Calculated properties

Within DFT (PBEsol), YCu2Al in R-3m is found to have a bulk modulus of 80 GPa.
Within r2SCAN+SOC, SrSnPbTe₃ in Imm2, no. 44 is found to have a volume of 35.2 Å³/atom.
Sn₂Ge₅Si in P3m1, no. 156 (+3% strain along the [0001] axis, no transverse cell relaxation) was studied in DFT (PBEsol) (remark: without LO-TO splitting), where its highest zone-center phonon frequency equals 344 cm-1.
Within r2SCAN meta-GGA, ZrNb2 in Fmmm is found to have a density of states within about 0.4 eV of the Fermi level of 1.316 states/eV per atom and a highest zone-centre vibration of the computed cell of 193.0 cm⁻¹.
Within r2SCAN+rVV10, Cs₂Sn₂O₃ in R3̄m, no. 166 is found to have a theoretical smallest direct gap of 1.144 eV.
ScInZr₄N₆ in C2/m, no. 12 was studied in PET-OMat-S (machine-learned potential), where its transverse speed of sound in a polycrystal equals 4.295 km/s and its elastic Debye temperature equals 616.7 K.
Ta₂SiP in P4mm, no. 99 was studied in r2SCAN meta-GGA, where its resistivity from phonons at 300 K (in the basal plane) equals 22.39 μΩ cm, its electron-phonon coupling constant λ equals 0.537 and its electrons' mean free path at 300 K equals 5.105 nm.
Within HSE06 hybrid DFT, LaAlSeS in Pm, no. 6 is found to have a lattice constant a of 4.230 Å, a lattice constant b of 4.098 Å, a lattice constant c of 5.772 Å, a density of 4.867 g/cm³, a mean distance to the nearest neighbour of 2.585 Å and a mean distance from Se to its nearest neighbour of 2.435 Å.
Fe5Ga in Cmmm (+1.6% biaxial strain in the (001) plane, other dimensions held) was studied in r2SCAN meta-GGA, where its lowest optical phonon at the zone centre (negative if imaginary) equals 96.47 cm⁻¹.
Within r2SCAN+D3(BJ)-ATM, CaTlO₆Cl in P312, no. 149 (remark: without LO-TO splitting) is found to have a highest zone-center phonon frequency of 671 cm-1.
Within N12, CuSc₂InN in P4/mmm, no. 123 is found to have a volume of 15.7 Å³/atom.
Within MACE-MPA-0 (machine-learned potential), TaSi₄C₅ in P3m1, no. 156 is found to have a volume of 11.3 Å³/atom.
NbTiGeSi₃ in C2, no. 5 (keeping the HfTiGeSi₃ lattice) was studied in r2SCAN meta-GGA, where its density of states within about 0.2 eV of the Fermi level equals 0.272 states/eV per atom, its Drude plasma energy (mean over directions) equals 4.103 eV and its resistivity times mean free path, ρλ (mean over directions) equals 21.96 10⁻¹⁶ Ω m².
NaZr₂AsTe₂ in R3̄m, no. 166 was studied in r2SCAN meta-GGA, where its theoretical band gap equals 0.00 eV.
Rb₂PdF₃Br in Amm2, no. 38 (keeping the K₂PdF₃Br lattice) was studied in r2SCAN meta-GGA, where its theoretical band gap equals 1.44 eV.
CaNbNO2 in I4cm was studied in HSE06 hybrid DFT, where its formation energy equals -2.34 eV/atom.
Within r2SCAN meta-GGA, Fr₄ClBr₃ in Pm3̄m, no. 221 is found to have a lowest optical phonon at the zone centre (negative if imaginary) of 17.87 cm⁻¹, a mean electronic relative permittivity of 2.493, a long-wavelength refractive index (mean over directions) of 1.579 and a birefringence (extraordinary less ordinary index) of 0.000.
Within PET-MAD-S 1.6 (machine-learned potential), GeSi₃ in P6̄m2, no. 187 (-1% equibiaxial strain in (0001)) is found to have a volume of 20.4 Å³/atom.
RbNa₂AgSO in Pmn2₁, no. 31 was studied in SevenNet-l3i5 (machine-learned potential), where its volume equals 25.2 Å³/atom.
ZrCoNiZn in F4̄3m, no. 216 (+1% [111] uniaxial strain) was studied in PET-OMat-S (machine-learned potential), where its lowest optical phonon at the zone centre (negative if imaginary) equals 147.9 cm⁻¹.
Ti3InN in Pm-3m (-1% biaxial strain in the (001) plane) was studied in PET-OMat-S (machine-learned potential), where its lowest optical phonon at the zone centre (negative if imaginary) equals 160.9 cm⁻¹.
Within DFT (PBEsol), Ti2AlC in R-3m is found to have a resistivity from phonons at 300 K (in the basal plane) of 11.60 μΩ cm, a resistivity from phonons at 300 K (along c) of 48.64 μΩ cm, an electron-phonon coupling constant λ of 0.191 and an electrons' mean free path at 300 K of 11.99 nm. In the lab, Ti2AlC (MAX phase) shows a resistivity of 36 μΩ cm (300 K, residual resistivity ratio 4.9).
Within r2SCAN meta-GGA, W₂NiAl₃ in R3̄m, no. 166 (-4.5% strain along the [0001] axis, no transverse cell relaxation) is found to have a mean distance to the nearest neighbour of 2.421 Å, a shortest distance from Ni to its first shell of neighbours of 2.311 Å and a longest distance from Ni to its first shell of neighbours of 2.311 Å.
KTlPb₂Br₆ in R3, no. 146 was studied in rev-vdW-DF2, where its lowest optical phonon at the zone centre (negative if imaginary) equals 29.11 cm⁻¹.
Within ωB97X, CdSb₂PbO₆ in R3, no. 146 is found to have a theoretical band gap of 6.94 eV.
In₄BP₄Bi in Imm2, no. 44 was studied in r2SCAN meta-GGA, where its density equals 5.427 g/cm³, its mean distance to the nearest neighbour equals 2.465 Å, its lattice constant a equals 3.985 Å, its lattice constant b equals 4.060 Å, its lattice constant c equals 30.37 Å and its mean distance from the B site to its 4 nearest neighbours equals 2.218 Å.
Within PBEsol+DMFT, D022 WNi₃ is found to have a largest lasting moment of a d shell in the paramagnet of 0.049 μB, a largest instantaneous moment of a d shell of 1.051 μB and a mass enhancement of the quasiparticles of 1.173.
Zr₃Sn₂S₅Se₅ in P3m1, no. 156 was studied in B1WC, where its theoretical band gap equals 1.03 eV.
AlB2-type ZrB2 in P6/mmm was studied in DFT (PBEsol), where its density of states within about 0.2 eV of the Fermi level equals 0.102 states/eV per atom.
In₄GaP₃Sb₂ in R3m, no. 160 (2 GPa) was studied in r2SCAN meta-GGA, where its lowest optical phonon at the zone centre (negative if imaginary) equals 27.76 cm⁻¹.
Te₂Se in R3m, no. 160 was studied in r2SCAN+D3(BJ), where its volume equals 30.8 Å³/atom.
Within r2SCAN meta-GGA, Ti₂SiN in P6₃/mmc, no. 194 is found to have a density of states within about 0.2 eV of the Fermi level of 0.333 states/eV per atom.